Within optB88-vdW//rev-vdW-DF2, CN adlayer/Al-terminated D0₂₃-ZrAl3(110) (simulation cell of 1.47 nm² in the surface plane) (remark: not checked against measurements; the surface itself rearranges) is found to have an average formation energy per adsorbate at a coverage of 4.1 nm⁻², relative to gas-phase CH4, NH3 and H2 of 1.80 eV, an average formation energy per adsorbate at a coverage of 6.8 nm⁻², relative to gas-phase CH4, NH3 and H2 of 1.91 eV and an average formation energy per adsorbate at a coverage of 8.2 nm⁻², relative to gas-phase CH4, NH3 and H2 of 1.97 eV. Within r2SCAN molecular dynamics, one impact of a neutral 75 eV Ar atom on clean Si(100)-p(2×2) asymmetric-dimer surface after addition of 13.5 F/nm² (incident along the surface normal, impact point 0.1 Å from the centre of the widest gap among the topmost atoms, path 1.44 Å from F at 0.5 Å below the top and 0.89 Å from Si at 3.5 Å below the top, substrate at 0 K, snapshot at maximum force on the projectile) (remark: the slab is thin for this impact; one trajectory, not a mean) is found to have a depth z of the projectile (z = 0 at the topmost host atom, z > 0 below) of 2.52 angstrom. Within HSE06 ΔSCF on r2SCAN geometries, N substituting for O next to Sc substituting for Hf in hafnium zirconate (HfZrO4) (Pc, monoclinic) (polar orthorhombic phase, Hf and Zr in alternate (001) planes, charge 0, on the O site with 2 Hf at 2.04 to 2.13 Å and 1 Zr at 2.17 Å, atom: Sc with 6 O at 2.02 to 2.26 Å and 1 N at 2.21 Å, part of the defect) (remark: such values missed their lab check, which had only other elements) is found to have a Sc 2p core-level shift with respect to Sc_Hf in the -1 charge state of -0.46 eV. Within rev-vdW-DF2, Rh(cod)Cp adsorbed on Rh(211) precovered with 7.9 O per nm² (1.78 nm² cell, cod: 1,5-cyclooctadiene) (remark: this method missed its lab check on clean surfaces) is found to have a formation energy (against Rh(cod)Cp(g)) of -1.06 eV and an adsorption energy penalty vs. the clean surface (positive = weaker binding) of 2.10 eV.